DFT results

| formula | symmetry | theory | result |
|---|---|---|---|
| Al₃TaO₇ | C222₁, orthorhombic | PBEsol | density 5.631 g/cm³; mean distance to the nearest neighbour 1.877 Å; lattice constant a 7.260 Å; lattice constant b 9.506 Å; lattice constant c 6.391 Å; mean distance from the Al site to its first shell of neighbours 2.100 Å |
| ordered AlP₀.₇₅As₀.₂₅ | Amm2, orthorhombic | PBEsol | density 2.722 g/cm³; mean distance to the nearest neighbour 2.379 Å; lattice constant a 3.906 Å; lattice constant b 7.808 Å; lattice constant c 11.03 Å; mean distance from the Al site to its 4 nearest neighbours 2.391 Å |